SiH3Cl adsorbed on Si-terminated CoSi2(111) precovered with 4.0 cyclopentadienyl (Cp) per nm², periodic surface cell of 1.49 square nanometres by rev-vdW-DF2 (remark: this method missed its lab check on clean surfaces; the layer has a lower arrangement that the search missed; the clean surface's cell may differ in width) → E_ads − E_ads(clean surface), positive if weaker -0.10 eV
SiH3SiH2SiH2 adsorbed on Si-terminated Mo3Si(110) precovered with 3.7 PF3 per nm², 1.35 nm² cell by r2SCAN+rVV10//rev-vdW-DF2 (remark: the same calculation in rev-vdW-DF2 missed its lab check on clean surfaces; an adsorbate has partly split) → E_ads − E_ads(clean surface), positive if weaker 0.65 eV
C2H5 adsorbed on Mo(110) precovered with 1.7 PhEt per nm², 1.75 nm² cell, PhEt: ethylbenzene by rev-vdW-DF2 (remark: this method missed its lab check on clean surfaces; the search may have missed a lower arrangement of the layer; the clean surface's cell may differ in width) → E_ads − E_ads(clean surface), positive if weaker 0.17 eV
HI on (111)-oriented rhodium with a preadsorbed MeCp density of 1.9 × 10¹⁴ cm⁻², periodic surface cell of 1.57 square nanometres by RPBE//rev-vdW-DF2 (remark: the same calculation in rev-vdW-DF2 missed its lab check on clean surfaces; a bond is so stretched that an adsorbate may be little more than its pieces; includes a transfer of charge that depends on the cell, and is probably overstated; an adsorbed state may be short-lived; the clean surface's cell may differ in width) → E_ads − E_ads(clean surface), positive if weaker 0.16 eV
SiH3Cl on Si-terminated TaSi2(10-12) with a preadsorbed N(CH3)2 density of 3.9 × 10¹⁴ cm⁻², periodic surface cell of 1.53 square nanometres by rev-vdW-DF2 (remark: this method missed its lab check on clean surfaces; a pose with a barely broken bond is lower; an adsorbed state may be short-lived; it may split as it lands; it binds differently on the clean surface) → E_ads − E_ads(clean surface), positive if weaker 0.64 eV
atomic I adsorbed on Ru(0001) precovered with 1.9 (EtCp) per nm², 1.59 nm² cell by rev-vdW-DF2 (remark: this method missed its lab check on clean surfaces; the clean surface's cell may differ in width) → E_ads − E_ads(clean surface), positive if weaker 0.14 eV
SiH3CH3/CoSi(100) adsorption system (Co/Si-terminated, 3.4 CH2CHCH2/nm² preadsorbed), periodic surface cell of 1.17 square nanometres by optB88-vdW//rev-vdW-DF2 (remark: the same calculation in rev-vdW-DF2 missed its lab check on clean surfaces; the layer rearranges into a higher form than its reference, and a lower one may exist; it may split as it lands) → E_ads − E_ads(clean surface), positive if weaker 0.45 eV
SiHI2 adsorbed on Si-terminated IrSi(011) (axes b < a < c) precovered with 5.1 F per nm², 1.57 nm² cell by rev-vdW-DF2 (remark: this method missed its lab check on clean surfaces; an adsorbed state may be short-lived) → E_ads − E_ads(clean surface), positive if weaker 0.09 eV